Simulation summary

r2SCAN+rVV10 predicts that a SrNb4O6(001) (P4/mmm)/InGaAs2(001) (P-4m2) [zincblende (100)] stack (remark: this method failed a lab check: work of separation) has a work of separation of 1.15 J/m².